formula & system & functional & remark & result \\
\hline
near-interfacial H_i defect in an a-Al2O3/a-InGaZnO4 stack & host a-InGaZnO4, depth from interface 1: 1.7 Å, bonded neighbors: 1 O at q = +1, 2 In at q = -1 & r2SCAN meta-GGA & one site in one model; one charge is only metastable; the glass itself may hold the carrier; its depth differs with its charge; the same calculation in HSE06 missed its lab check & E(+1/-1) − EV, with EV of amorphous InGaZnO4 2.18 eV \\
amorphous indium-zinc oxide (1:3 In:Zn) & Zn atom (bonded to 4 O; to 5 O without the defect; 2.22 Å from the defect) at an O vacancy (charge 0; the missing O was bonded to 2 In and 2 Zn; nearest metals Zn at 1.6 Å, In at 2.0 Å, Zn at 2.2 Å, In at 2.6 Å and Zn at 2.7 Å) & LAK on r2SCAN geometries & such values missed their lab check; a learned potential made the glass; it may ionize in a larger cell & ⁶⁷Zn quadrupolar coupling constant C_Q -13.0 MHz \\
SiHCl/CoSi(100) with mixed Co/Si termination & - & RPBE//rev-vdW-DF2 & the same calculation in rev-vdW-DF2 missed its lab check & ΔE_form with SiH4, HCl and H2 gases as the energy reference -1.05 eV \\
isolated system of two neutral thallium atoms & spin-polarized (unrestricted), lowest state found & scalar-relativistic r2SCAN & - & expectation value of S² at a separation of 1.6 Å 2.01; expectation value of S² at a separation of 1.8 Å 2.01; expectation value of S² at a separation of 2 Å 2.01; expectation value of S² at a separation of 2.2 Å 2.01; expectation value of S² at a separation of 2.4 Å 2.01; expectation value of S² at a separation of 2.6 Å 2.01 \\
wurtzite-type GaN with dysprosium substituted on 16.7% of the cation sites & fully relaxed, single Ga40Dy8N48 SQS & HSE06 hybrid DFT & not checked against measurements & ε⊥(0) relative to c at fixed strain 10.22; clamped static relative permittivity along the c axis 12.09 \\
bare Mo(110) slab & Si atom (in C3H7Si; bonded to C, and to 4 Mo of the surface) of reacted Si(nPr)Cl3 (split into C3H7Si (on Mo) and 3 × Cl (on Mo)), θ = 0.89 nm⁻² & r2SCAN+rVV10 & other products may be lower & Si–C bond length 1.88 angstrom; shortest Si–Mo_surf bond distance 2.46 angstrom; distance from Si to the farthest surface Mo atom bonded to it 2.75 angstrom; vertical offset Δz from the highest non-H atom of the pre-adsorption surface 1.8 angstrom \\
bare Ru(0001) & reaction RuO4 → RuO3* + O* at a full inhibitor layer of ethanol (bound by EtOH → C2H5O* + ½ H2; 5.7 per nm²), less one molecule per cell,, 1.57 nm² cell, gas at 10 Pa & transition-state theory on optB88-vdW//r2SCAN+rVV10 & not checked against measurements; an unconfirmed saddle; other bonds change too; the inhibitors move aside, over an unknown barrier; with estimated vibrations & log10 kr (reverse reaction, kr in s⁻¹) at 250 °C 9.4; log10 of the fraction of impinging molecules that react at 250 °C 0.0 \\
a-SiO2 (4.1 Si-CH3/nm²) & O atom (in C3H6O; bonded to C, and to Si of the surface) of reacted acetone (turned into C4H9O (with CH3 from the slab, on Si)), θ = 0.69 nm⁻² & r2SCAN ΔSCF on r2SCAN+rVV10 geometries & not checked against measurements; one small patch, and a learned potential made the glass; other products may be lower & core-level O 1s binding-energy shift (relative to O bonded to C in gaseous acetone) -0.78 eV; initial-state part of the O 1s shift (relative to O bonded to C in gaseous acetone) 0.28 eV; final-state (screening) part of the O 1s shift (relative to O bonded to C in gaseous acetone) -1.06 eV \\
isolated slab of 6 cation layers cleaved from bulk α-Al2O3 (corundum, R-3c) along the (11-20) plane & indexed in a 4.8 × 4.8 × 13.0 Å basis, double-sided NH3 adsorption, 2 per side per 36 Å² cell & r2SCAN+rVV10 & not checked against measurements; sensitive to the arrangement of H; the k-mesh can miss a band edge & average bulk-based EA of the two surfaces -1.67 eV \\
monoclinic (P21/c) Hf0.5Zr0.5O2 with Sm on 18.8% of the cation sites and compensating vacancies on 4.69% of the O sites & stress-free, one quasi-random Hf13Zr13Sm6O61 cell & r2SCAN+rVV10 & not checked against measurements & average ion-clamped dielectric constant ε∞ 4.57 \\
Ga diffusion within the Σ5 symmetric tilt grain boundary with (210) boundary plane and [001] tilt axis in fcc Al & - & DFT (PBEsol) & the same calculation in r2SCAN missed its lab check & energy of substitutional Ga above the most favourable Ga configuration there 0.00 eV; energy of the Ga_Al–v_Al pair above the most favourable Ga configuration there 0.43 eV; ΔE_int for Ga (interstitial or interstitialcy, relative to the most stable Ga state there) 0.14 eV \\
low-density non-crystalline InGaZnO4 (mass density 4.75 g/cm³) & O atom (bonded to 2 In and 1 Zn; 3.95 Å from the defect) at an O vacancy holding one H (charge -1; as H on metal; the missing O was bonded to 1 In, 1 Ga and 1 Zn; nearest metals Zn at 1.6 Å, Ga at 2.0 Å, In at 2.5 Å, Ga at 3.2 Å and Zn at 3.7 Å) & HSE06 on r2SCAN geometries & such values missed their lab check; a learned potential made the glass; metals trap two of the electrons, and in HSE06 such forms are almost never as stable as charge +1 & C_Q(¹⁷O) 4.87 MHz \\
amorphous mixed oxide of indium, gallium and zinc in the atomic proportions 10:1:1 & O atom (bonded to 4 In; 3.56 Å from the defect) at an O vacancy holding one H (charge -1; as H on metal; the missing O was bonded to 4 In; nearest metals In at 2.2 Å, In at 2.4 Å, In at 2.5 Å, In at 2.6 Å and In at 2.6 Å) & r2SCAN meta-GGA & not checked against measurements; a learned potential made the glass; it may ionize in a larger cell; metals trap two of the electrons, and in HSE06 such forms are almost never as stable as charge +1; without the cell's charged background, about 0.2 eV higher per unit of positive charge; with the core hole its sign may differ & initial-state O 1s binding energy relative to the average for oxygen in the defect-free film -0.01 eV; initial-state ΔBE(O 1s) vs. the same atom without the defect 0.02 eV \\
cubic Y2O3 & Ge-N pair (GeY–NO), charge +4, C1 symmetry, local vibrational mode: the 3rd highest of 4 found about its light atoms & PBEsol at r2SCAN's lattice & its lab check passed, but had no case like this & harm. freq. 655 cm⁻¹ \\
tetragonal (P42/nmc) ZrO2 with Nd on 18.8% of the cation sites and compensating vacancies on 4.69% of the O sites & stress-free, one quasi-random Zr26Nd6O61 cell & r2SCAN meta-GGA & the same calculation in r2SCAN+rVV10 missed its lab check; the tetragonal cell is distorted, and is tetragonal only on average; nearer to cubic than to tetragonal & average clamped static dielectric constant 33.6; lowest principal static κ at fixed strain 28.8; intermediate principal component of the static permittivity tensor (clamped) 32.7; greatest principal value of the static relative permittivity tensor at zero strain change 39.2 \\
gaseous tetrakis(ethylmethylamido)titanium (Ti(NEtMe)4) & C atom (bonded to 3 H and C; one of 4 alike), isolated gas-phase molecule & r2SCAN ΔSCF on r2SCAN+rVV10 geometries & - & C 1s photoelectron peak position on a vacuum-referenced binding-energy scale calibrated with one experimental line 289.98 eV; EB(C 1s) − EB(C 1s of C bonded to 4 H in gas-phase CH4) -0.86 eV; C 1s initial-state shift vs. C bound to 4 H in CH4(g) 0.08 eV; core-hole screening part of the C 1s CLS relative to C coordinated to 4 H in an isolated CH4 molecule -0.94 eV \\